DFT results

rhombohedral Na4HgP2 (space group No. 166) was studied in optB86b-vdW, where its crystallographic density Dx equals 3.23 g cm⁻³ and its formation energy with respect to competing phases equals -1 meV/atom.
Within rev-vdW-DF2, hexagonal BaAs4O6S (space group No. 191) is found to have a crystallographic density Dx of 4.76 g cm⁻³.
Experimentally, NbB2 (P6/mmm) has a density of 6.98 g/cm³ (hexagonal). Within r2SCAN, AlB2-type NbB2 (space group P6/mmm) is found to have a crystallographic density Dx of 6.87 g cm⁻³, a formation energy with respect to competing phases of -72 meV/atom and a DOS at the Fermi level of 0.33 per eV per atom.
cubic Sc2RuIr (space group No. 225) was studied in r2SCAN, where its crystallographic density Dx equals 9.71 g cm⁻³, its formation energy with respect to competing phases equals -11 meV/atom, its cohesive energy equals 6.26 eV per atom and its DOS at the Fermi level equals 0.46 per eV per atom.
Within r2SCAN+rVV10, tetragonal K2TlPb (space group No. 121) is found to have a crystallographic density Dx of 5.43 g cm⁻³, a formation energy with respect to competing phases of 202 meV/atom, a cohesive energy of 1.88 eV per atom and a DOS at the Fermi level of 0.57 per eV per atom.
triclinic Mg5ScAl7Si5N18 (space group No. 1) was studied in r2SCAN, where its crystallographic density Dx equals 3.23 g cm⁻³ and its formation energy with respect to competing phases equals 25 meV/atom.
Within r2SCAN+rVV10, orthorhombic chromium oxybromide (CrOBr) (space group No. 59) is found to have a crystallographic density Dx of 4.73 g cm⁻³, a formation energy with respect to competing phases of 63 meV/atom and a cohesive energy of 4.49 eV per atom.
monoclinic Sr2CaC3S (space group No. 11) (nonmagnetic calculation) was studied in r2SCAN, where its crystallographic density Dx equals 3.44 g cm⁻³.
In experiments on HfS3 (P21/m), the density is 5.7 g/cm³. Within r2SCAN, monoclinic hafnium trisulfide (HfS3) (space group No. 11) is found to have a crystallographic density Dx of 5.38 g cm⁻³, a formation energy with respect to competing phases of -18 meV/atom and a cohesive energy of 5.18 eV per atom.
Sc2BeAl (space group Fm-3m) was studied in r2SCAN, where its crystallographic density Dx equals 2.94 g cm⁻³, its formation energy with respect to competing phases equals 83 meV/atom, its cohesive energy equals 4.11 eV per atom and its DOS at the Fermi level equals 0.53 per eV per atom.
orthorhombic TiPN3 (space group No. 38) was studied in r2SCAN, where its crystallographic density Dx equals 3.15 g cm⁻³ and its cohesive energy equals 5.46 eV per atom.
orthorhombic ScHf2Ru3Si3 (space group No. 46) (nonmagnetic calculation) was studied in r2SCAN+rVV10, where its crystallographic density Dx equals 9.47 g cm⁻³, its cohesive energy equals 6.79 eV per atom and its DOS at the Fermi level equals 0.308 per eV per atom.
Within r2SCAN, Li3Cu2SbO6 (space group Fddd) is found to have a crystallographic density Dx of 5.26 g cm⁻³, a formation energy with respect to competing phases of 47 meV/atom and a cohesive energy of 4.22 eV per atom.
monoclinic CsScSn2O6 (space group No. 10) was studied in r2SCAN+rVV10, where its crystallographic density Dx equals 5.09 g cm⁻³ and its cohesive energy equals 5.25 eV per atom.
Within r2SCAN, orthorhombic ordered Rb0.5Li0.5Cl (space group No. 63) is found to have a crystallographic density Dx of 2.53 g cm⁻³, a formation energy with respect to competing phases of -7 meV/atom and a cohesive energy of 3.39 eV per atom.
Within r2SCAN, hexagonal CaAuSb (space group No. 186) is found to have a crystallographic density Dx of 7.92 g cm⁻³ and a DOS at the Fermi level of 0.02 per eV per atom.
Within PBEsol, orthorhombic NbSi (space group No. 63) is found to have a crystallographic density Dx of 6.64 g cm⁻³ and a DOS at the Fermi level of 0.56 per eV per atom.
Within r2SCAN+rVV10, rhombohedral SbIO6 (space group No. 146) is found to have a crystallographic density Dx of 5.20 g cm⁻³, a formation energy with respect to competing phases of 101 meV/atom and a cohesive energy of 3.36 eV per atom.
Within r2SCAN+U, CuCrO2 (space group R-3m) is found to have a crystallographic density Dx of 5.62 g cm⁻³ and a formation energy with respect to competing phases of -53 meV/atom.
Within r2SCAN, chalcopyrite-type BeSiP2 is found to have a crystallographic density Dx of 2.46 g cm⁻³, a formation energy with respect to competing phases of -124 meV/atom and a cohesive energy of 4.26 eV per atom.
rhombohedral La2CoGaO6 (space group No. 148) was studied in r2SCAN+U, where its crystallographic density Dx equals 7.34 g cm⁻³ and its formation energy with respect to competing phases equals -3 meV/atom.
Experimentally, Cu2ZnSiTe4 (tetragonal) has a density of 5.795 g/cm³ (from X-ray cell). Cu2ZnSiTe4 (space group Pm) was studied in r2SCAN+rVV10, where its crystallographic density Dx equals 5.77 g cm⁻³, its cohesive energy equals 3.25 eV per atom and its DOS at the Fermi level equals 0.169 per eV per atom.
trigonal HfCu2P2 (space group No. 164) was studied in r2SCAN, where its crystallographic density Dx equals 8.03 g cm⁻³, its cohesive energy equals 4.90 eV per atom and its DOS at the Fermi level equals 0.103 per eV per atom.
Within r2SCAN+rVV10, Sn2I (space group P-3m1) is found to have a crystallographic density Dx of 4.94 g cm⁻³, a formation energy with respect to competing phases of 103 meV/atom, a cohesive energy of 2.95 eV per atom and a DOS at the Fermi level of 0.01 per eV per atom.
Within vdW-DF3-opt2, orthorhombic AgI2Br (space group No. 63) is found to have a crystallographic density Dx of 5.36 g cm⁻³ and a DOS at the Fermi level of 0.237 per eV per atom.
RhZr3Te3 (space group P63/m) was studied in r2SCAN+rVV10, where its crystallographic density Dx equals 6.19 g cm⁻³, its formation energy with respect to competing phases equals 231 meV/atom, its cohesive energy equals 5.26 eV per atom and its DOS at the Fermi level equals 0.68 per eV per atom.
tetragonal AgBr5Cl4 (space group No. 87) was studied in r2SCAN+rVV10, where its crystallographic density Dx equals 3.66 g cm⁻³, its formation energy with respect to competing phases equals 87 meV/atom and its cohesive energy equals 1.72 eV per atom.
orthorhombic ScPdGa (space group No. 62) was studied in r2SCAN, where its crystallographic density Dx equals 7.10 g cm⁻³, its formation energy with respect to competing phases equals -61 meV/atom, its cohesive energy equals 4.55 eV per atom and its DOS at the Fermi level equals 0.45 per eV per atom.
In experiments on ZrH2 (I4/mmm), the density is 5.61 g/cm³ (298 K) and the cohesive energy is 4.19 eV per atom. epsilon-ZrH2 (space group I4/mmm) was studied in r2SCAN, where its crystallographic density Dx equals 5.64 g cm⁻³, its formation energy with respect to competing phases equals -58 meV/atom, its cohesive energy equals 4.09 eV per atom and its DOS at the Fermi level equals 0.18 per eV per atom.
Within r2SCAN, monoclinic lanthanum nickel carbide (LaNiC2) (space group No. 9) is found to have a crystallographic density Dx of 6.69 g cm⁻³, a formation energy with respect to competing phases of 15 meV/atom, a cohesive energy of 6.28 eV per atom and a DOS at the Fermi level of 0.41 per eV per atom.
Within PBEsol, tetragonal AuTh2N2 (space group No. 139) is found to have a crystallographic density Dx of 11.42 g cm⁻³ and a DOS at the Fermi level of 0.36 per eV per atom.
Within rev-vdW-DF2, tetragonal ordered HgI0.5Br0.5 (space group No. 107) is found to have a crystallographic density Dx of 7.56 g cm⁻³ and a formation energy with respect to competing phases of 3 meV/atom.